## Pr2NaCl6 (P42/m, No. 84)
r2SCAN+U results
remark: 4f levels left out
computed minimum direct band gap: 1.14 eV

## RaFe2O3(OH)2·9H2O (P-1, No. 2)
r2SCAN+U+rVV10 results
computed minimum direct band gap: 3.50 eV

## OsAlO4 (I41md, No. 109)
HSE results
computed minimum direct band gap: 1.37 eV

## RuSr2O5 (P21/c, No. 14)
HSE results
computed minimum direct band gap: 2.66 eV
ρ: 5.01 g/cm^3

## WVScO7 (R-3m, No. 166)
r2SCAN+rVV10 results
computed minimum direct band gap: 2.94 eV

## RhN3O6 (P63, No. 173)
HSE results
computed minimum direct band gap: 4.80 eV

## InAuMgSe2 (P3m1, No. 156)
r2SCAN+rVV10 results
computed minimum direct band gap: 1.49 eV

## BaLiCl3 (Pnma, No. 62)
r2SCAN0 results
computed minimum direct band gap: 8.25 eV
ρ: 3.39 g/cm^3
ΔE vs. competing phases: 12 meV per atom

## Mg3Ba2O5 (Pmmn, No. 59)
r²SCAN results
computed minimum direct band gap: 3.38 eV

## K8SrCaW4ReO20(AsO4) (P1), no spin
HSE results
computed minimum direct band gap: 4.01 eV
ρ: 3.89 g/cm^3

## Te2O4I (P-1)
r2SCAN+rVV10 results
computed minimum direct band gap: 2.20 eV

## Al2Se3 (R3m)
r2SCAN+rVV10 results
computed minimum direct band gap: 2.62 eV
experimental value: Al2Se3 (wurtzite, P63mc): band gap = 3.1 eV (298 K)

## Cs3MnI6 (P21/c)
r2SCAN+U+rVV10 results
computed minimum direct band gap: 0.64 eV

## NbAlMg2O6 (R3, No. 146)
r²SCAN results
computed minimum direct band gap: 4.38 eV

## Ca2AlF7 (Pnma)
HSE results
computed minimum direct band gap: 9.60 eV

## orthorhombic Ru2Ge3
HSE results
computed minimum direct band gap: 0.86 eV
computed band gap including spin-orbit coupling: 0.86 eV
ρ: 9.34 g/cm^3
ΔE vs. competing phases: -89 meV per atom
experimental value: band gap = 0.52 eV (orthorhombic, resistivity vs temperature), band gap = 0.52 eV (low-temperature, thermal gap), density = 9.23 g/cm³ (orthorhombic)